formula & symmetry & functional & calculated band gap [eV] \\
\hline
Li$_4$ZnTeO$_6$ & Fddd & HSE06 & 4.40 \\